Calculated properties

CsSb3O8 (space group P-3m1, No. 164) (carriers: electrons) was studied in a thermal average over PBEsol's bands (fitted to HSE06's), where its n-type conductivity effective mass from HSE06 bands equals 0.465 m_e.
Within a thermal average over PBEsol's bands (fitted to HSE06's), NaHoSe2 (sodium holmium selenide) (space group R-3m, No. 166) (carriers: electrons) is found to have an n-type conductivity effective mass from HSE06 bands of 0.478 m_e.
Within a thermal average over PBEsol's bands (fitted to HSE06's), stannite CuZn2GaSe4 (space group I-42m, No. 121) (carriers: electrons) is found to have an n-type conductivity effective mass from HSE06 bands of 0.137 m_e.
2H-WSe2 (space group P63/mmc) was studied in a thermal average over PBEsol's bands (fitted to HSE06's, with spin-orbit coupling), where its n-type conductivity effective mass from HSE06 bands equals 0.506 m_e.